Simulation summary

formula & symmetry & case & method & remark & isotropic hf interaction constant a of ⁶⁹Ga [MHz] & dipolar hyperfine coupling T(⁶⁹Ga) (A∥ = A$_{iso}$ + 2T) [MHz] \\
\hline
wurtzite GaN & P63mc & Tc on Ga's site, charge +1, spin 1/2, about Cs symmetry, nucleus: Ga with 4 N at 1.93 to 1.98 Å, 3.15 Å from the atom with the most spin, mean of 4 alike & HSE06 hybrid DFT & the isotropic part lacks core polarization & 18.8 & 1.82 \\
β-Ga2O3 & C2/m & Be on Ga's site next to Si on Ga's site, charge +1, spin 1/2, on the Ga site with 4 O at a mean 1.84 Å and the Ga site with 4 O at a mean 1.84 Å, about Cs symmetry, nucleus: Ga with 4 O at 1.83 to 1.89 Å, 4.37 Å from the atom with the most spin & PBEsol on HSE06 geometries & the isotropic part lacks core polarization & -3.88 & 0.17 \\